{"formula": "H₃PO₄-mediated Ge–O bond cleavage of GeH₃-OH in water", "case": "3 further explicit waters, etchant at 1 mol/L, associative path", "xc": "ωB97M-V/SMD//B3LYP-D4", "remark": "this method missed its lab check", "gas-phase electronic term ΔE‡_gas of the Gibbs energy of activation at 25 °C [kJ mol⁻¹]": -21.3, "implicit-solvent correction to the activation free energy at 25 °C [kJ mol⁻¹]": 23.6, "contribution of the zero-point energy change to the free energy of activation at 25 °C [kJ mol⁻¹]": 1.9, "ΔH_therm contribution to ΔG‡(25 °C) [kJ mol⁻¹]": -2.3, "-TΔS term in the Gibbs free energy barrier at 25 °C [kJ mol⁻¹]": 52.3}
{"formula": "amorphous InGaZnO4 of low density (5.24 g/cm³)", "case": "O atom (bonded to 1 In, 1 Ga and 1 Zn; 2.69 Å from the defect) at an O vacancy (charge 0; the missing O was bonded to 1 In, 1 Ga and 1 Zn; nearest metals In at 1.4 Å, Ga at 1.4 Å, Zn at 2.6 Å, Zn at 3.4 Å and Zn at 3.5 Å)", "xc": "HSE06 on r2SCAN geometries", "remark": "such values missed their lab check; a learned potential made the glass", "NQCC C_Q for ¹⁷O [MHz]": 5.61}
{"formula": "gas-phase reaction Sr(OiPr)2 → Sr(OH)(OiPr) + propene", "xc": "ωB97M-V//PBE0-D3(BJ)", "remark": "not checked against measurements", "HTS − H_reactants at 298 K, single step [kJ mol⁻¹]": 255.1, "Gibbs activation energy of the one-step reaction at 298 K and 1 bar [kJ mol⁻¹]": 255, "Gibbs activation energy of the one-step reaction at 500 K and 1 bar [kJ mol⁻¹]": 255, "Gibbs activation energy of the one-step reaction at 700 K and 1 bar [kJ mol⁻¹]": 256}
{"formula": "NH₂/NH-terminated a-Si₃N₄ (4.3 NH₂ nm⁻², 4.3 NH nm⁻²)", "case": "etch step (*N)3Si(NH2) + HF(g) + NH3(g) → (*N)3SiF + NH3(g) + NH3(g) (HF replacing NH2, with NH3 as the proton's relay), at the Si that starts bonded to N at 1.72, N at 1.75, N at 1.77 and N at 1.77 Å, whose 1.72 Å bond breaks, 1.16 nm² cell", "xc": "rev-vdW-DF2//r2SCAN+rVV10", "remark": "r2SCAN+rVV10 missed its lab check on barriers; its edge-sharing tetrahedra may be unusually reactive; one patch of a glass that a learned potential made; one site of one small amorphous model; the surface is metastable, as it has a lower form", "TS energy relative to isolated reactants [eV]": -0.28, "reverse barrier from the adsorbed products [eV]": 1.32}
{"formula": "gaseous SiI4", "case": "name: silicon tetraiodide", "xc": "binary-encounter-Bethe (BEB) theory on Hartree-Fock orbitals with an ωB97M-V threshold", "remark": "not checked against measurements", "electron-impact ionization rate constant (Maxwellian EEDF, Te = 2 eV) [m³/s]": 1.2e-15, "electron-impact ionization rate constant (Maxwellian EEDF, Te = 3 eV) [m³/s]": 8.7e-15, "electron-impact ionization rate constant (Maxwellian EEDF, Te = 5 eV) [m³/s]": 4.9e-14, "electron-impact ionization rate constant (Maxwellian EEDF, Te = 10 eV) [m³/s]": 2.1e-13}
{"formula": "aqueous cleavage of the Ge-H bond of GeH(GeH3)2-H (a cluster model of germanium) by HF with acetic acid", "case": "3 further explicit waters, etchant at 1 mol/L, its parts already together, direct path with no adduct", "xc": "ωB97M-V/C-PCM//B3LYP-D4", "remark": "this method missed its lab check; ωB97M-V's barriers for Ge and SiGe are far above those from measured etch rates", "Δ‡G at 25 °C (greatest increase from the reactants or any preceding local minimum) [kJ mol⁻¹]": 146.0, "log10 of the Eyring rate constant per bond (s⁻¹) at 25 °C and 1 M preassociated etchant": -12.8}
{"formula": "amorphous Ga-Zn-O with Ga:Zn = 1:2", "case": "Ga atom (bonded to 4 O; 3.49 Å from the defect) at an O vacancy holding one H (charge +1; as H on metal; the missing O was bonded to 1 Ga and 3 Zn; nearest metals Ga at 1.8 Å, Zn at 1.9 Å, Zn at 2.4 Å, Zn at 3.0 Å and Zn at 3.2 Å)", "xc": "HSE06 on r2SCAN geometries", "remark": "such values missed their lab check; a learned potential made the glass", "⁷¹Ga quadrupole coupling C_Q (eQV_zz/h) [MHz]": 21.8}
{"formula": "In₂O₃ with an amorphous structure", "case": "O atom (of a hydroxyl; neighbours In at 2.19 Å (which has 5 O), In at 2.24 Å (7 O), In at 2.28 Å (6 O); H at 1.004 Å; 1.0 Å from the defect) at interstitial H (charge -1; as a hydroxyl; nearest metals In at 2.4 Å, In at 2.5 Å, In at 2.6 Å, In at 2.8 Å and In at 3.1 Å)", "xc": "DFT (r2SCAN)", "remark": "not checked against measurements; a learned potential made the glass; the structure isn't a minimum in HSE06; metals trap two of the electrons, and in HSE06 such forms are almost never as stable as charge +1; includes a lasting rearrangement of the glass; without the cell's charged background, about 0.2 eV higher per unit of positive charge; with the core hole its sign may differ", "initial-state ΔBE(O 1s) vs. the O mean in the defect-free film [eV]": 0.67, "defect-induced initial-state shift in the O 1s binding energy of the same atom [eV]": 0.66}
{"formula": "an N vacancy near the interface of pseudomorphic Al0.25Ga0.75N on GaN(0001)", "case": "4.2 Å into the GaN from interface 1, the Ga face, (0001), of GaN against Al0.25Ga0.75N, at a site bonded to 4 Ga", "xc": "HISS", "remark": "one site in one model; the same calculation in HSE06 missed its lab check", "+3/+1 trap level above the GaN valence band edge [eV]": 0.90, "+1/0 trap level above the GaN valence band edge [eV]": 3.62, "0/-1 trap level above the GaN valence band edge [eV]": 3.67}
{"formula": "gaseous HfMeF⁺", "case": "doublet, cation of: fluoro(methyl)hafnium", "xc": "ωB97X-D3(BJ)", "r(Hf-C) [Å]": 2.119, "r(Hf-F) [Å]": 1.836, "angle between the Hf–C and Hf–F bonds [deg]": 103}
{"formula": "HfZrO4", "sg": "Pc", "case": "F on O's site next to Si on Hf's site, polar orthorhombic phase, Hf and Zr in alternate (001) planes, charge -1, on the O site with 2 Hf at 2.13 to 2.25 Å and 2 Zr at 2.13 to 2.26 Å, atom: F with 1 Hf at 2.10 Å, 2 Zr at 2.17 to 2.35 Å and 3 O at 2.43 to 2.51 Å, part of the defect", "xc": "PBEsol ΔSCF on r2SCAN geometries", "remark": "such values missed their lab check, which had only other elements", "ΔEB(F 1s) relative to F_O (q = +1) [eV]": -0.74}
{"formula": "Br2 adsorbed on Ir(111), with a quarter layer of O in fcc hollows (2×2)", "case": "coverage 0.98 per nm², intact", "xc": "r2SCAN+rVV10", "remark": "at best metastable, as a reacted form is lower in r2SCAN+rVV10", "closest bonding distance of adsorbate Br to surface Ir [Å]": 2.45, "largest Δd(Br-Br) on adsorption [Å]": 0.206}
{"formula": "alpha-quartz SiO2", "sg": "P3221", "case": "As on Si's site next to C on O's site, charge 0, spin 1/2, about C1 symmetry", "xc": "hybrid DFT (HSE06)", "total spin population on the As atoms [electrons]": 0.02, "total spin population on the C atoms [electrons]": 0.72, "total spin population on the O atoms [electrons]": 0.21, "total spin population on the Si atoms [electrons]": 0.04}
{"formula": "3L-WSe₂ with AbA/CaC/AbA stacking order", "case": "sites lettered from the bottom, anions in capitals", "xc": "DFT (LDA)", "remark": "not checked against measurements; the LDA lacks long-range dispersion", "interlayer binding energy per interface [meV/Å^2]": 12.47}
{"formula": "initially bare TiN(111), ending in Ti, after replacing 1.1 N per nm² by 3 Cl each", "case": "0.93 nm² cell", "xc": "rev-vdW-DF2//r2SCAN+rVV10", "remark": "its electronic state is in doubt", "electronic work function [eV]": 4.48, "work function change upon surface modification [eV]": -0.22}
{"formula": "amorphous Y2O3", "case": "reaction Y-O + H2O → Y-OH + H-O of one molecule with one Y-O bond, at one 2.32 Å bond picked for a low transition state, with the attacked Y bonded to 6 O, and the leaving O to 3 Y at angles of 96° and 131° to the bond", "xc": "r2SCAN+rVV10", "remark": "this method missed its lab check on reaction energies; a learned potential made the glass; other bonds change too; the search is unsure in glasses with a metal; the molecule falls apart with no barrier", "reaction free energy ΔG (T = 25 °C, p = 1 bar for each gas) [eV]": -0.82, "reaction free energy ΔG (T = 400 °C, p = 1 bar for each gas) [eV]": -0.17, "reaction free energy ΔG (T = 900 °C, p = 1 bar for each gas) [eV]": 0.66}